Calculated properties

BaTeSe2 in #15 / DFT (r2SCAN) / lowest optical phonon at the zone centre (negative if imaginary) 45.84 cm⁻¹
V4Pt5Au in #123 / DFT-PBEsol / lowest optical phonon at the zone centre (negative if imaginary) 38.47 cm⁻¹
ordered Mg0.5Cd0.5I2 in #10 / DFT (LDA) / lowest optical phonon at the zone centre (negative if imaginary) 49.70 cm⁻¹
PbMnBr4 in #10 / rVV10 / lowest optical phonon at the zone centre (negative if imaginary) 41.46 cm⁻¹